crystal; system; method; remark; result
substitutional chlorine impurity (Cl_O) in amorphous In-Ga-Zn-O of composition In:Ga:Zn = 1:3:2; O site, original bond lengths 1.85 Å (Ga), 2.09 Å (In), 2.09 Å (In), Fermi energy at the CBM, relative to ½Cl₂ and ½O₂; HSE06 (relaxed in HSE06); "a learned potential made the glass; not checked against measurements; one site in one model"; "formation energy of the defect in the +1 charge state 2.69 eV; formation energy of the defect in the -1 charge state 3.14 eV"
acac adsorbed on Al/Rh-terminated RhAl(110); acac: acetylacetonate; optB88-vdW//rev-vdW-DF2; the same calculation in rev-vdW-DF2 missed its lab check; ΔEf (vs. CH₄(g), H₂O(g), H₂(g)) 3.85 eV
CH₃CO adsorbed on the Ni(111) surface; -; RPBE//rev-vdW-DF2; the same calculation in rev-vdW-DF2 missed its lab check; ΔEf (vs. CH₄(g), H₂O(g), H₂(g)) 2.73 eV
adsorbed TiNI₂ on N/Ti-terminated TiN(100); -; RPBE//rev-vdW-DF2; the same calculation in rev-vdW-DF2 missed its lab check; reaction energy to form it from solid titanium and gaseous HI, NH₃ and H₂ -3.38 eV
CH₂C(C)CC(CH)CH₂ adsorbed on the Ru(10-15) surface; -; optB88-vdW//rev-vdW-DF2; the same calculation in rev-vdW-DF2 missed its lab check; energy of formation from CH₄(g) and H₂(g) 6.21 eV
F_O in a-Ga₂O₃; O site, d(Ga–O) = 1.81, 1.89, 1.90 Å in the defect-free cell, EF = E_CBM, chemical potentials from ½F₂ and ½O₂; HSE06 (relaxed in HSE06); "a learned potential made the glass; not checked against measurements; one site in one model; the ion has left its site, so it's more like an interstitial near a neutral vacancy"; formation energy of the defect in the -1 charge state -0.06 eV
nitrogen incorporated in place of oxygen in an amorphous Ga-Zn-O network (Ga-to-Zn ratio of 5 to 1); O site, d(Ga–O) = 1.82, 1.84, 1.95 Å in the defect-free cell, EF = E_CBM, chemical potentials from ½N₂ and ½O₂; HSE06 (relaxed in HSE06); "a learned potential made the glass; not checked against measurements, and a related check on crystals missed; one site in one model; may include the glass's own relaxation"; "formation energy of the defect in the 0 charge state 4.56 eV; formation energy of the defect in the -1 charge state 3.34 eV"
nitrogen incorporated in place of oxygen in an amorphous In-Ga-O network (In-to-Ga ratio of 3 to 1); O site, d(In–O) = 2.06, 2.07, 2.10 Å in the defect-free cell, EF = E_CBM, chemical potentials from ½N₂ and ½O₂; DD-PBE0; "a learned potential made the glass; not checked against measurements, and a related check on crystals missed; a single hole may be bound too weakly; one site in one model"; formation energy of the defect in the 0 charge state 4.64 eV
missing O atom near the interface of a GeO₂ film on Ge(001); 0.8 Å into the Ge from interface 2, at a site bonded to 2 Ge, Fermi level at the VBM of Ge, against O2 molecules; hybrid DFT (HSE06); "one site in one model; not converged with the cell's size; not checked against measurements"; "formation energy, charge state -1 3.85 eV; formation energy, charge state -2 4.81 eV"
atomic Ni adsorbed on Al/Ni-terminated NiAl(110) precovered with 2.4 Ni(Cp) per nm²; simulation cell of 1.64 nm² in the surface plane; r²SCAN+rVV10//rev-vdW-DF2; the same calculation in rev-vdW-DF2 missed its lab check on clean surfaces; formation energy relative to Ni(s) 0.67 eV
N_O in a-InGaZnO₄ (cooling rate 270 K/ps); O site, original bond lengths 1.82 Å (Ga), 2.13 Å (In), 2.18 Å (In), Fermi energy at the CBM, relative to ½N₂ and ½O₂; hybrid DFT (HSE06); "a learned potential made the glass; not checked against measurements, and a related check on crystals missed; a single hole may be bound too weakly; one site in one model"; formation energy of the defect in the 0 charge state 4.51 eV
self-trapped hole center in the peroxide configuration (q = +2) in amorphous In-Ga-Zn oxide (1:1:2 cation ratio); on atoms within a few Å of an O site at the top of the valence band, originally bonded to Ga at 1.82 Å, Zn at 1.90 Å, Zn at 2.03 Å, Zn at 2.22 Å, Fermi level at the conduction band minimum, against the perfect film; HSE06 (relaxed in HSE06); "a learned potential made the glass; not checked against measurements, and a related check on crystals missed; one site in one model"; formation energy of the defect in the +2 charge state 3.59 eV